Calculated properties

[GGA-PBEsol] Fe6PtNi in P4/mmm, -0.5% uniaxial strain along [100]: c = 6.229 Å, ρ = 10.37 g/cc, mean nearest-neighbor separation = 2.467 Å, distance from platinum to the closest atom in its first coordination shell = 2.543 Å, longest Pt bond length in the first coordination shell = 3.115 Å, mean transverse strain ε_trans = 0.197 %
[r²SCAN] Sn2Ge2SSe3 in #6, under 2 GPa: calculated VBM–CBM gap = 0.52 eV
[PET-OMat-S (machine-learned potential)] Ni4Pd2PtFe in #25, -0.5% (010) biaxial strain: strain energy per atom = 0.439 meV/atom, average in-plane stress (tensile positive) = -1.130 GPa
[GGA-PBEsol] Co3FeB4 in #8: ρ = 7.537 g/cc, mean nearest-neighbor separation = 1.959 Å, a-axis length = 5.537 Å, unit-cell parameter b = 6.091 Å, c = 3.860 Å, conventional-cell β = 111.0 deg
[PET-OMAD-S (machine-learned potential)] MoW4N5 in #187: lowest Γ-point phonon frequency excluding acoustic modes (imaginary reported as negative) = 50.41 cm⁻¹
[GGA-PBEsol] MoWO6 in #4, +2% (001) biaxial strain: mean atomic volume = 14.3 Å^3/atom
[PET-OMat-S (machine-learned potential)] Nb2CaBaO6 in #123, -1.5% (110) biaxial strain: strain energy per atom = 5.534 meV/atom, average in-plane stress (tensile positive) = -4.336 GPa
[GGA-PBE] Cs6OBr4 in #167, -1.6% (0001) biaxial strain: a-axis length = 13.78 Å, c = 17.76 Å, ρ = 3.864 g/cc, mean nearest-neighbor separation = 3.177 Å, distance from cesium to the closest atom in its first coordination shell = 2.896 Å, longest Cs bond length in the first coordination shell = 2.896 Å
[MS2] silver sulfide bromide in #155 (remark: doubtful: it includes the strain energy of another functional's geometry): ΔE relative to R3 = 23.14 meV/atom
[GGA-PBE] In2AsP in #11: E_f = -0.12 eV atom⁻¹
[mBJ] CdZn2S3 in P3m1, -0.8% biaxial strain in the (0001) plane: harmonic mean of the directional hole effective masses = 0.796 m_0
[GGA-PBE] wolframite-type ScTaO4 in P2/c: ρ = 6.703 g/cc, mean nearest-neighbor separation = 1.969 Å, a-axis length = 4.840 Å, unit-cell parameter b = 5.757 Å, c = 5.157 Å, conventional-cell β = 91.38 deg